Calculated properties

- gaseous Hthd⁺, doublet, cation of: 2,2,6,6-tetramethyl-3,5-heptanedione (enol): ωB97X-D3(BJ) Hirshfeld spin population on the CH group 0.59, Hirshfeld spin population on the O atom that bears no H 0.14